Calculated properties

WC run on Co3Ge2SeS (space group R3m) finished: formation energy per atom = -0.21 eV per atom
GGA-PBE run on Zr2Ti2NbN5 (010) (space group Immm), 8.8 Å film (remark: doubtful: it includes the strain energy of another functional's geometry) finished: surface energy = 1.18 J/m^2
HSEsol run on Bi4Sb2Te4S5, freestanding sheet finished: computed band-gap energy = 0.98 eV
GGA-PBEsol run on ordered Hf0.25Ti0.75O2 (space group C222), oxygen-site chlorine (site 2 of 3), 1 in 24 finished: ΔE_sub = 3.10 eV
GGA-PBE run on ordered Mg0.25Zn0.75O (010) (space group Cm), 6.6 Å film finished: EA = 4.14 eV
r2SCAN meta-GGA run on LaBiPb2 (space group P4/mmm) finished: density = 10.26 g/cm^3, ⟨dNN⟩ = 3.441 Å, lattice parameter along the a axis = 4.866 Å, c-axis lattice parameter = 5.212 Å, average distance from Pb to its 12 nearest neighbors = 3.524 Å, average distance from Bi to its 12 nearest neighbors = 3.524 Å
GGA-PBEsol run on ordered Si0.5Ge0.5 (11-20) (space group P3m1), 5.9 Å film, hydrogen-capped finished: nucleus-to-nucleus film thickness excluding hydrogen atoms = 3.982 Å, minimum interatomic distance excluding H atoms = 2.349 Å
GGA-PBE run on rock-salt scandium antimonide (001) (space group Fm-3m), 8.8 Å film finished: surface energy = 0.54 J/m^2